formula  case  theory  remark  result
fully passivated Si(100)-2×1 with one NH2 on each dimer atom along one side of the row and one H on each along the other  band of the Si-H stretch of SiH bonded to three Si (one mode per cell) at the reacting site after the step N-H* + SiMe3(NMe2) → N-SiMe3* + HNMe2, 1.2 nm² cell  r2SCAN+rVV10  the product may have lower forms  mean length of the stretching bonds 1.494 Å; Cartesian force constant between the bond's two atoms (along the bond) 15.8 eV/Å²
hydroxylated α-cristobalite SiO2(101) (single silanols, 4.9 OH/nm²)  band of the antisymmetric Si-H stretch of SiH2 bonded to I and O (one mode per cell) at the reacting site before the step O-SiH2I* + H2O → O-SiH2(OH)* + HI (earlier: SiH2I2 binds at O-H and loses I as HI), 1.6 nm² cell  rev-vdW-DF2  -  mean length of the stretching bonds 1.483 Å
β-Si3N4(0001) with 6.0 NH2/nm² and 6.0 NH/nm²  band of the Mo-N stretch of N bonded to Mo and Si (mixed with the twist of NH2 bonded to two Si; Si-N stretch of N bonded to Mo and Si; one mode per cell) at the reacting site before the step N-MoF5* + NH3 → N-MoF4(NH2)* + HF (earlier: MoF6 binds at N-H and loses F as HF; one surface proton had also moved), 1.5 nm² cell  r2SCAN+rVV10  -  mean length of the stretching bonds 1.768 Å; Cartesian force constant between the bond's two atoms (along the bond) 31.6 eV/Å²; share of the named motion in the band 30 %